DFT results

crystal, symmetry, case, method, remark, result, measured
amorphous InGaZnO4 (cooled at 270 K/ps), -, "O atom (of a hydroxyl; neighbours Ga at 2.00 Å (which has 4 O), Zn at 2.04 Å (4 O), Zn at 2.10 Å (4 O); H at 0.983 Å; 0.98 Å from the defect) at interstitial H (charge +1; as a hydroxyl; nearest metals Ga at 2.4 Å, Zn at 2.4 Å, Zn at 2.6 Å, Zn at 2.9 Å and Zn at 3.2 Å)", HSE06 on r2SCAN geometries, "such values missed their lab check; a learned potential made the glass; the sign means little, as η is near 1", quadrupole coupling C_Q of ¹⁷O -5.48 MHz; field-gradient asymmetry η 0.91, -
B2 RuGa, "Pm3̄m, #221", -, GGA-PBEsol, -, lattice constant a 2.9902 Å, a = 3.01 Å (CsCl type)
hexagonal La₂O₃, "P3̄m1, #164", "V_{O}-V_{La} complex, charge -2, spin 1/2, on the O site with 4 La at a mean 2.39 Å, about Cs symmetry, nucleus: O with 4 La at 2.34 to 2.42 Å, 2.34 Å from the atom with the most spin, mean of 2 alike", r2SCAN on HSE06 geometries, -, quadrupole coupling eQVzz/h of ¹⁷O -0.50 MHz; net spin on the atom (in its Voronoi cell) 0.055 electrons, -
"Mo₂N(001) slab (β phase, Mo/N termination) with Mo(HF)(NH)F adsorbed", -, -, rev-vdW-DF2, "some starts fell apart, so it may be short-lived", shortest bond from adsorbate Mo to surface Mo 2.65 Å; shortest bond from adsorbate F to surface Mo 2.20 Å; shortest bond from adsorbate N to surface Mo 2.05 Å; longest Mo-F bond length within the adsorbate 2.42 Å; F-H bond length within the adsorbate 0.95 Å; Mo-N bond length within the adsorbate 1.86 Å, -